Q: What does r²SCAN give for Al2MgSe4 [C2/m, monoclinic]?
A: The density is 4.36 g/cc and the crystal binding energy relative to isolated atoms is 3.79 eV atom⁻¹.

Task: estimate the r²SCAN result for Li3In2Se4F [Cm].
Answer: density 4.24 g/cc, decomposition energy (negative if stable) 22 meV atom⁻¹ and crystal binding energy relative to isolated atoms 3.50 eV atom⁻¹

Task: estimate the r²SCAN result for GaRuNbO6 [P42nm].
Answer: density 6.16 g/cc, decomposition energy (negative if stable) 59 meV atom⁻¹ and crystal binding energy relative to isolated atoms 5.67 eV atom⁻¹

Q: What does r²SCAN+D4 give for S [R-3]?
A: The density is 2.26 g/cc and the decomposition energy (negative if stable) is 44 meV atom⁻¹.
As measured, it has a density of 2.14 g/cm³ (epsilon rhombohedral (S6 rings)).

Task: estimate the r²SCAN result for Fe4Mn3 [I4/mmm, tetragonal].
Answer: density 7.29 g/cc, decomposition energy (negative if stable) 62 meV atom⁻¹, crystal binding energy relative to isolated atoms 3.99 eV atom⁻¹ and total DOS at the Fermi energy 0.75 per eV per atom

Q: What does r²SCAN give for FeZr3B4 [Pmmm, orthorhombic]?
A: The density is 6.47 g/cc, the decomposition energy (negative if stable) is 73 meV atom⁻¹, the crystal binding energy relative to isolated atoms is 6.57 eV atom⁻¹ and the total DOS at the Fermi energy is 0.39 per eV per atom.

Task: estimate the r²SCAN+rVV10 result for Ti3S4F [C2/m, monoclinic].
Answer: density 3.40 g/cc, decomposition energy (negative if stable) 46 meV atom⁻¹, crystal binding energy relative to isolated atoms 5.45 eV atom⁻¹ and total DOS at the Fermi energy 0.39 per eV per atom

Task: estimate the r²SCAN result for LaAu2InO4 [R3].
Answer: density 9.03 g/cc, decomposition energy (negative if stable) 100 meV atom⁻¹ and crystal binding energy relative to isolated atoms 4.81 eV atom⁻¹

Q: What does r²SCAN+rVV10 give for Ti2NiTe5 [R-3m, rhombohedral]?
A: The density is 6.40 g/cc, the decomposition energy (negative if stable) is -5 meV atom⁻¹, the crystal binding energy relative to isolated atoms is 4.09 eV atom⁻¹ and the total DOS at the Fermi energy is 0.42 per eV per atom.

Task: estimate the r²SCAN result for Zr3Nd2N3 [P4/mmm, tetragonal].
Answer: density 6.92 g/cc, decomposition energy (negative if stable) 317 meV atom⁻¹ and total DOS at the Fermi energy 0.56 per eV per atom

Task: estimate the r²SCAN+rVV10 result for WZr2O7 [C2, monoclinic].
Answer: density 6.42 g/cc, decomposition energy (negative if stable) 68 meV atom⁻¹ and crystal binding energy relative to isolated atoms 7.18 eV atom⁻¹

Task: estimate the r²SCAN result for Zn5La4P [P-3m1, trigonal].
Answer: density 6.43 g/cc, decomposition energy (negative if stable) 143 meV atom⁻¹, crystal binding energy relative to isolated atoms 3.18 eV atom⁻¹ and total DOS at the Fermi energy 0.61 per eV per atom